crystal & space group & system & functional & remark & isotropic hyperfine coupling constant of ¹⁷⁷Hf [MHz] & ¹⁷⁷Hf dipolar HFC A$_{dip}$ (A∥ = A$_{iso}$ + 2A_dip) [MHz] \\
\hline
monoclinic HfO$_2$ & P2$_1$/c, No. 14 & C$_{\mathrm{O}}$–Sn$_{\mathrm{Hf}}$ complex, charge +1, spin 1/2, on the O site with 3 Hf at a mean 2.08 Å, about C1 symmetry, nucleus: Hf with 7 O at 2.04 to 2.25 Å, 3.07 Å from the atom with the most spin & DFT-HSE06 & this charge is never the stable one; the isotropic part lacks core polarization & 20.1 & 1.54 \\